DFT results

Calculations on double perovskite NbScBa<sub>2</sub>O<sub>6</sub> with SCAN yield a theoretical largest energy gap near the Fermi level of 3.200 eV and a theoretical highest occupied to lowest unoccupied eigenvalue gap of 3.200 eV.
With PET-OMAD-S (machine-learned potential), we obtain for the (1 1 0) face of cubic zinc sulfide (7.7 Å thick film) a surface energy of 0.50 J m-2.
Calculations on a neutral W-on-Al antisite defect (WAl) (next to 8 Al, 2 Mo and 2 W) in Ti2WMoAl12 (space group I4/mmm) (32-atom host supercell, chemical potentials taken from the elemental phases) with DFT (PBEsol) yield an E<sub>form</sub> of 1.38 eV.
With HSE06@PBE, we obtain for the (11-20) face of PbMgSeTe (space group R3m) (6.4 Å thick film) a theoretical band gap of 1.27 eV.
Calculations on the neutral point defect Pd<sub>W</sub> in Pd<sub>2</sub>WTiSi<sub>4</sub> (space group P4/mmm) (calculated in a cell of 32 atoms) with DFT (PBEsol) yield a mean outward displacement of first-shell atoms from the defect site of 0.003 Å and a maximum change in position of a host atom of 0.053 Å.
With PBE+D3(BJ), we obtain for a nanosheet of β-hafnium nitride iodide (1-layer) an electron effective mass m* of 0.73 mₑ.
Calculations on the (010) surface of GeSc2Se2Te2 (space group Imm2) (14.2 Å film) with DFT (PBE) (remark: doubtful: it includes the strain energy of another functional's geometry) yield a surface energy of 0.25 J m-2.
Calculations on the (1 1 0) face of B1 magnesium oxide (7.4 Å thick film) with DFT (PBE) (remark: doubtful: it includes the strain energy of another functional's geometry) yield a surface energy of 2.18 J m-2. As measured, MgO (Fm-3m) has a mean surface energy of 1.04 J/m² (powder, heat of solution).
With revTPSS, we obtain for the (11-20) face of Zn<sub>3</sub>Cd<sub>2</sub>S<sub>3</sub>Se<sub>2</sub> (space group R3m) (8.0 Å thick film) (remark: doubtful: it includes the strain energy of another functional's geometry) a surface energy of 0.29 J m-2.
With DFT (PBEsol), we obtain for the (1 1 0) face of PtCs<sub>2</sub>H<sub>3</sub>F<sub>3</sub> (space group Fmm2) (9.3 Å thick film) an electron affinity of 2.98 eV.
With PW91, we obtain for the (0001) face of hcp copper (space group P6<sub>3</sub>/mmc) (8.4 Å thick film) a vacuum work function of 4.49 eV. As measured, Cu (fcc, Fm-3m) has a work function of 4.65 eV (polycrystal, photoelectric).
With PET-OMat-S (machine-learned potential), we obtain for InAlSc<sub>2</sub>N<sub>4</sub> (space group Cm) a Hill-averaged shear modulus G<sub>H</sub> of 119.2 GPa, a modulus of elasticity (Hill average) of 296.2 GPa, a maximum phonon frequency at Γ (simulation cell) of 626.5 1/cm, a ΔE<sub>mix</sub> vs. C2/m Sc<sub>3</sub>InN<sub>4</sub> and C2/m Al<sub>3</sub>InN<sub>4</sub> of 44.70 meV atom⁻¹, a Poisson's ratio (Voigt–Reuss–Hill average) of 0.243 and a polycrystalline longitudinal sound velocity of 8.098 km s⁻¹.